| Crystal | Symmetry | Case | Functional | Remark | γ_surf [J/m2] |
|---|---|---|---|---|---|
| Sr₂OsH₆(110) | Fm3̄m, No. 225 | 10.7 Å film | HSE06 | - | 0.75 |
| Mg₈La(110) | I4/mmm, No. 139 | 13.6 Å film | r2SCAN | - | 0.81 |
| V₂FePt₆(101̄0) | P6̄2m, No. 189 | 12.7 Å film | r2SCAN | not the ground state | 2.14 |
| IrRhCoNi(112̄0) | R3m, No. 160 | 6.6 Å film | PBEsol | - | 2.84 |
| Ga5PAs3Sb | Cm | (010) surface, 4.0 Å film | PET-OMAD-S+D3(BJ) (machine-learned potential) | - | 0.80 |
| FeIn2Se4 | I-42m | (101) surface, 15.4 Å film | LDA | doubtful: it includes the strain energy of another functional's geometry | 0.57 |
| HfTe(112̄0) | P6̄m2, No. 187 | 5.5 Å film | LDA | doubtful: it includes the strain energy of another functional's geometry | 1.11 |
| Sr₃Bi₂O(110) | Cmcm, No. 63 | 11.3 Å film | r2SCAN+D3(BJ) | - | 0.74 |
| NbNiAl₂(100) | I4̄m2, No. 119 | 7.5 Å film | LDA | doubtful: it includes the strain energy of another functional's geometry | 2.03 |
| Pt₂AuAg₈(001) | C2/m, No. 12 | 12.2 Å film | PBEsol | - | 1.62 |
| Pb₅S₃Te₂(010) | R3̄m, No. 166 | 4.3 Å film | SOGGA | doubtful: it includes the strain energy of another functional's geometry | 0.26 |
| Ba₄SnP(101) | P4/mmm, No. 123 | 4.6 Å film | PBEsol | - | 0.38 |
| RbAgF₂(101̄0) | R3̄m, No. 166 | 7.1 Å film | PBEsol | - | 0.16 |
| W₅Mo₃(110) | P4/mmm, No. 123 | 11.1 Å film | WC | doubtful: it includes the strain energy of another functional's geometry | 3.54 |
| MgYPt₂(110) | P4/mmm, No. 123 | 7.3 Å film | TM | doubtful: it includes the strain energy of another functional's geometry | 1.30 |
| Ni₂Cu(001) | C2/c, No. 15 | 8.1 Å film | EAM (force field) | - | 1.63 |
| Ni4Cu5 | I4/mmm | (101) surface, 9.5 Å film | PBEsol | - | 2.35 |
| ScTi₃In₃(0001) | P6₃/m, No. 176 | 11.7 Å film | HSE06 | doubtful: it includes the strain energy of another functional's geometry | 1.25 |
| AgSn₄Sb₅(110) | I4/mmm, No. 139 | 12.0 Å film | r2SCAN+SOC | doubtful: it includes the strain energy of another functional's geometry | 0.27 |
| Cd2Hg3S2Te3 | R3m | (11-20) surface, 8.8 Å film | HSE06 | doubtful: it includes the strain energy of another functional's geometry | 0.12 |
| scandium sesquiselenide (Sc₂Se₃) | P2₁/m, No. 11 | (010)-oriented surface, 13.3 Å film | HSE06 | - | 0.69 |
| VCo₂Ga₃(110) | P4/mmm, No. 123 | 7.9 Å film | r2SCAN | - | 1.73 |
| SrAu2SnS4 | I222 | (010) surface, 19.0 Å film | PBEsol+D3 | doubtful: it includes the strain energy of another functional's geometry | 0.70 |
| RuPt(110) | P4/nmm, No. 129 | 5.7 Å film | r2SCAN | - | 2.70 |
| CaLa₂As₂(100) | P4/mbm, No. 127 | 8.0 Å film | HSE06 | doubtful: it includes the strain energy of another functional's geometry | 1.28 |
| Mg₃La₃Pt₂Pd(101̄0) | P6̄2m, No. 189 | 13.2 Å film | PBEsol | - | 1.11 |
| Nb4Ir5Zn | P4/mmm | (101) surface, 8.5 Å film | PBEsol | - | 2.99 |
| CoPtZn2 | Fm-3m | (110) surface, 6.2 Å film | r2SCAN | - | 1.21 |
| TiCo2NiSi2 | Pmn21 | (100) surface, 3.6 Å film | PBEsol | - | 2.30 |
| TiGeO4 | I-4m2 | (100) surface, 7.4 Å film | r2SCAN | - | 0.93 |
| alpha-iron disilicide(101) | - | 4.8 Å film | PBEsol | - | 1.58 |
| IrIn₂BiO₈(010) | Cmmm, No. 65 | 6.9 Å film | optB88-vdW | not the ground state; doubtful: it includes the strain energy of another functional's geometry | 0.58 |